[MACE-MPA-0 (machine-learned potential)] Ta3W4Mo2 (space group P-3m1) (remark: without LO-TO splitting): highest zone-center phonon frequency = 213 cm-1
[LDA] NbMoS3Se (space group Cm), Bi substituting for Se (next to 3 Mo), 1 in 6: density of states within about 0.4 eV of the Fermi level = 0.452 states/eV per atom, largest spin moment on one atom = 0.001 μB
[HSEsol] CsClF6 (space group R-3), (11-20) surface, 7.9 Å film: computed band gap = 4.48 eV
[HSE06] WTiSiC3 (11-20) (space group P3m1), 7.9 Å thick film: work function = 4.05 eV
[PET-MAD-S 1.6+D3(BJ) (machine-learned potential)] KO3Br (11-20) (space group R3m), 11.9 Å thick film: surface energy = 0.28 J/m2
[PBEsol] Ba2Sr2Ca3 (space group P-1): lowest optical phonon at the zone centre (negative if imaginary) = 34.34 cm⁻¹
[r2SCAN] NaAg2SbBr6 (space group R3), neutral interstitial Cu atom (Cu_{i}), supercell size: 30 atoms: largest shift of a host atom = 0.601 Å
[HSE06] Ni3In (space group P63/mmc), (0001) surface, 10.4 Å film (remark: doubtful: it includes the strain energy of another functional's geometry): surface energy = 0.99 J/m2
[PBEsol] Mo3S2Se4, neutral vacancy on the Mo sublattice (VMo) (next to 1 S and 5 Se) in a sheet, supercell size: 27 atoms (remark: doubtful): ionization energy = 5.02 eV
[r2SCAN] YScIn2N4 (space group P2_1/m), neutral Sc antisite on the Y site (ScY), supercell size: 32 atoms: mean outward shift of the defect site's first shell of neighbours = -0.070 Å, largest shift of a host atom = 0.080 Å
[B1WC] PdPt3S4 (space group P42/m), Se substituting for S, 1 in 16: computed widest gap near the Fermi level = 1.170 eV, computed gap between filled and empty levels = 1.170 eV
[rVV10] NbV3Te8 (space group R-3m), nanosheet, number of layers: 1: net magnetic moment = 0.28 μB/atom
[HSE06] ZnIn2SSe3 (space group P1), neutral S vacancy, 35-atom cell: mean outward shift of the defect site's first shell of neighbours = -0.066 Å, largest shift of a host atom = 0.659 Å
[vdW-DF-C09] LaY5Ta2O14 (space group C2/m), pair in the far arrangement: computed widest gap near the Fermi level = 3.624 eV, computed gap between filled and empty levels = 3.624 eV
[PBEsol] BaMg2Au (space group R3m), Pd at the Au position (PdAu), 1 out of 8: density of states within about 0.4 eV of the Fermi level = 0.688 states/eV per atom
[PBEsol] Cu8GaGe2 (space group Immm): formation energy = -0.01 eV/atom
[r2SCAN] Ti2CoCu (110) (space group P4mm), 6.4 Å thick film: work function = 4.32 eV
[EAM (force field)] PtPd3Au2 (space group P4/mmm): bulk modulus = 195 GPa
[LDA+SOC] As (space group P-3m1), sheet, 2 layers: ionization energy = 5.25 eV
[PBEsol] kesterite Cu2ZnSnSe4, Al at the Cu position (AlCu) (site 1 of 2), 1 out of 8 (remark: doubtful): substitution energy = -0.20 eV
[r2SCAN] Mg2SiO4 (space group P-3m1), Fe at the Si position (FeSi), 1 out of 6: lattice constant a = 5.940 Å, lattice constant c = 4.819 Å, mean distance from the doped site to its 4 nearest neighbours = 1.795 Å, change in volume per atom = 0.904 %
[r2SCAN+rVV10] TaNbW2Se8 (space group P3m1), neutral vacancy on the W sublattice (VW) (site 1 of 2), supercell size: 36 atoms: mean outward shift of the defect site's first shell of neighbours = 0.060 Å, largest shift of a host atom = 0.131 Å
[r2SCAN] HfTa2Nb5N8 (space group P1), neutral Nb-on-Ta antisite (site 1 of 2), 32-atom cell: mean outward shift of the defect site's first shell of neighbours = 0.017 Å, largest shift of a host atom = 0.019 Å
[vdW-DF3-opt2] Rb2In2As2O (space group C2/m): volume = 27.3 Å³/atom